Simulation summary

The H–H complex (H_i–H_i) in HfO2 (Pca2_1) (charge +1, spin 1/2, about C1 symmetry, nucleus: H with 1 O at 1.04 Å and 2 Hf at 2.30 to 2.50 Å, part of the defect and with the most spin) was studied in hybrid DFT (HSE06) (remark: this charge is never the stable one; the electron may be partly the host's own), where its smallest-magnitude principal value of the ¹H hyperfine tensor equals 20.9 MHz, its median-magnitude eigenvalue of A(¹H) equals 25.0 MHz and its ¹H HFC A_zz (principal value of largest magnitude) equals 88.3 MHz.

Within hybrid DFT (HSE06), the H–H complex (H_i–H_i) in periclase (MgO) (charge +1, spin 1/2, about D2h symmetry, nucleus: H with 1 O at 1.11 Å, 1 H at 1.27 Å and 2 Mg at 1.91 Å, part of the defect, 1.11 Å from the atom with the most spin, mean of 2 alike) (remark: this charge is never the stable one) is found to have a smallest-magnitude principal value of the ¹H hyperfine tensor of 80.0 MHz, a median-magnitude eigenvalue of A(¹H) of 86.0 MHz and a ¹H HFC A_zz (principal value of largest magnitude) of 213 MHz.

Within hybrid DFT (HSE06), the vacancy–H complex (V_Ga–H_i) in ZnGaInO4 (P2/m) (Ga and Zn ordered in rows, charge -1, spin 1/2, about C1 symmetry, nucleus: H with 1 O at 0.98 Å, part of the defect, 2.71 Å from the atom with the most spin) (remark: this charge is never the stable one) is found to have a smallest-magnitude principal value of the ¹H hyperfine tensor of -2.42 MHz, a median-magnitude eigenvalue of A(¹H) of -3.32 MHz and a ¹H HFC A_zz (principal value of largest magnitude) of 6.04 MHz.

Pt on Si's site next to interstitial H in diamond cubic Si (Fd-3m) (charge 0, spin 1/2, about Cs symmetry, nucleus: H with 1 Pt at 1.62 Å, part of the defect, 1.62 Å from the atom with the most spin) was studied in hybrid DFT (HSE06), where its smallest-magnitude principal value of the ¹H hyperfine tensor equals -8.32 MHz, its median-magnitude eigenvalue of A(¹H) equals -10.3 MHz and its ¹H HFC A_zz (principal value of largest magnitude) equals -15.3 MHz.

Within hybrid DFT (HSE06), the vacancy–H complex (V_N–H_i) in Si2N2O (Cmc2_1) (charge +1, spin 1/2, about C1 symmetry, nucleus: H with 1 Si at 1.55 Å, part of the defect, 2.35 Å from the atom with the most spin) (remark: this charge is never the stable one) is found to have a smallest-magnitude principal value of the ¹H hyperfine tensor of 71.1 MHz, a median-magnitude eigenvalue of A(¹H) of 72.7 MHz and a ¹H HFC A_zz (principal value of largest magnitude) of 136 MHz.

Within hybrid DFT (HSE06), the H–H complex (H_i–H_i) in sapphire (Al2O3) (charge -1, spin 1/2, about C1 symmetry, nucleus: H with 2 Al at 1.91 to 1.94 Å and 6 O at 2.01 to 2.05 Å, part of the defect and with the most spin) (remark: this charge is never the stable one) is found to have a smallest-magnitude principal value of the ¹H hyperfine tensor of 1404 MHz, a median-magnitude eigenvalue of A(¹H) of 1405 MHz and a ¹H HFC A_zz (principal value of largest magnitude) of 1429 MHz.

A vacancy of N next to interstitial H in β-Si3N4 (P63/m) (charge -1, spin 1/2, on the N site with 3 Si at a mean 1.74 Å, about C1 symmetry, nucleus: H with 2 Si at 1.58 to 1.71 Å, part of the defect, 1.58 Å from the atom with the most spin) was studied in hybrid DFT (HSE06) (remark: this charge is never the stable one), where its smallest-magnitude principal value of the ¹H hyperfine tensor equals 7.28 MHz, its median-magnitude eigenvalue of A(¹H) equals 22.2 MHz and its ¹H HFC A_zz (principal value of largest magnitude) equals 34.7 MHz.